Compound, Case, Method, Remark, Solution energy (taking up rutile TiO2 and giving off monoclinic HfO2) [eV per Ti]
a free-standing (111) film of 6 cation layers cut from monoclinic (P21/c) HfO2, "bare, doped with 1 Ti for Hf per 49 Å² cell, dopants in the second cation layer", one-shot HSE06 on r2SCAN+rVV10 orbitals and geometries, not checked against measurements, 0.210